Calculated properties

DFT (r2SCAN) run on Ge diffusion along the (11-21)[1-100] symmetric tilt grain boundary in hcp Ru (remark: this method missed its lab check) finished: relative energy of substitutional Ge, referenced to the most stable Ge state there = 0.00 eV, energy difference between the substitutional Ge–vacancy pair on Ru sites and the most stable state of Ge there = 1.59 eV